First-principles data

Compound  Space group  lab value  Method  Remark  net magnetization [μ_B/atom]
Ti2NbAu2B4  P21/m  -  r²SCAN  -  0.00
magnesium fluoride  I4_1/amd  -  PBEsol  -  0.00
K2PdSb2  Cmcm  -  r²SCAN+rVV10  -  0.00
β-hafnium nitride bromide  R-3m  -  r²SCAN+rVV10  -  0.00
epsilon-bismuth(III) oxide  -  -  PBEsol  -  0.00
KNaP2  P212121  -  r²SCAN  -  0.00
Pb2RhTaO6  Fm-3m  -  r²SCAN  -  0.00
Ta2NiAl3  R-3m  -  r²SCAN  -  0.00
NaSi2P3  C2/c  -  r²SCAN  -  0.00
Co3BeGe2  Amm2  -  r²SCAN  -  0.00
Ti4SiN2  Cmcm  -  r²SCAN  -  0.00
Zn3Ga4Ge6N14  P3  -  r²SCAN  -  0.00
Pb2AcBr2F5  P4/nmm  -  r²SCAN+rVV10  -  0.00
Sr3Hf2Ta2N8  C2/m  -  r²SCAN  -  0.00
NaLi2NbSi4O12  P2/c  -  r²SCAN  -  0.00
TiMn6Al5  Immm  -  r²SCAN  -  1.52
BaSn3O4  P-62c  -  r²SCANh  -  0.00
Tm3Fe5O12  Ia-3d  saturation moment per atom 0.06 μB (garnet, saturation moment at 0 K)  r²SCAN+U+rVV10  4f moments left out  0.25
HfTi2Ru3  P-3m1  -  r²SCAN  -  0.00
Cs3K3Ba4Ta2O12  Cm  -  r²SCAN+rVV10  -  0.00
Mg6V2O9  P-31m  -  r²SCAN+U  the magnetic order is undecided  0.24
HfTi2In2C2  R-3m  -  r²SCAN  -  0.00
Ta2Pt  P4/nmm  -  r²SCAN  -  0.00
Ag15InAl16Te8S24  P1  -  r²SCANh  -  0.00
Rh2TiGa  P4/mmm  -  PBEsol  -  0.00
Zr3Ni2Zn  Fd-3m  -  r²SCAN  the magnetic order is undecided  0.18
Mg3WO6  P21/c  -  HSE06  -  0.00
Ag9Te4  I4_122  -  r²SCAN+rVV10  -  0.00
MnP2O7  Cmcm  -  r²SCAN+U  -  0.00
Zr3Re5Co  R-3  -  r²SCAN  -  0.00
LaBi10AuTa4O28  P1  -  r²SCAN  -  0.00
La4Cu3Ge2O6  C2/m  -  r²SCAN  -  0.00